Simulation summary

BaIr4Ge6 (space group I-42m); MS1; N(E) within ~0.4 eV of EF 0.246 states/eV per atom
BaSrSi3 (space group Amm2, #38); DFT (r2SCAN) (remark: doubtful: the cell and its end members may not have kept one structure); E_mix (ref. Sr2Si3 and Ba2Si3, both Cmcm) 13.22 meV atom⁻¹
stannite copper zinc tin sulfide, Lu_Sn, 1 in 4; DFT (r2SCAN); calculated largest eigenvalue gap in the neighborhood of the Fermi level 0.548 eV; calculated gap between the highest occupied and lowest unoccupied levels 0.000 eV
G-phase MnAl12; PBEsol+DMFT; largest long-lived d-shell local moment in the paramagnetic state 0.230 Bohr magnetons; largest unscreened (instantaneous) d-shell local moment 1.953 Bohr magnetons
M-type lutetium tantalate (space group C2/c, #15), Hf_Lu, 1 in 4; DFT (r2SCAN) (remark: doubtful: differences from other cells or methods may come from unequal k-meshes, smearings or other settings); maximum local spin moment 0.375 Bohr magnetons
BeZn3S4 (space group Fmm2); hybrid DFT (HSE06) (remark: doubtful: a label or description may not fit the structure that was computed); a 7.468 angstrom; cell parameter along the b axis 7.468 angstrom
Sr3YRhO6 (space group R-3c, #167), Mn_Rh, 1 in 4; DFT-PBEsol (remark: doubtful); calculated largest eigenvalue gap in the neighborhood of the Fermi level 1.054 eV
CaPtF6 (calcium hexafluoroplatinate) (space group R-3, #148), Lu_Ca, 1 in 4; hybrid DFT (HSE06) (remark: doubtful: it includes the strain energy of another functional's geometry); ΔE_sub -0.56 eV
NaLi2LaBi2 (space group C2/m, #12), V_Bi^0, 24-atom cell; DFT-PBEsol (remark: doubtful: the moment doesn't fit the electron count, so bands are partly filled on this k-mesh); M_tot per cell 0.696 Bohr magnetons; maximum local spin moment 0.077 Bohr magnetons
Sr4CaTe5 (space group I4/mmm, #139), V_Sr^0 (site 2 of 2), 30-atom cell; hybrid DFT (HSE06) (remark: doubtful: the moment doesn't fit the electron count, so bands are partly filled on this k-mesh); calculated largest eigenvalue gap in the neighborhood of the Fermi level 1.615 eV; calculated gap between the highest occupied and lowest unoccupied levels 0.000 eV; M_tot per cell 1.25 Bohr magnetons; maximum local spin moment 0.633 Bohr magnetons
W4S6TeSe (space group Pm); rev-vdW-DF2 (remark: doubtful); average electron effective mass 0.66 m0
Mg4In3 (space group Immm, #71); MACE-MPA-0 (machine-learned potential); bulk modulus B0 37 GPa
Ru9Zn7Sb8 (space group Fm-3m, #225), Ge_Sb (4-fold site), 1 in 8; DFT-PBEsol; ΔE_sub 0.45 eV
Pb4SnS2Se3 (space group Cm, #8), (010) surface, 4.2 Å film; DFT-PBEsol; surface energy σ 0.25 J m⁻²
NbIr7 (space group Fm-3m, #225), Ru_Ir (next to 12 Ir), 1 in 28; HISS; N(E) within ~0.4 eV of EF 0.496 states/eV per atom
IrCuZn6 (space group Pmm2, #25), Li_Zn (site 1 of 4), 1 in 24; r²SCAN+SOC; N(E) within ~0.4 eV of EF 0.292 states/eV per atom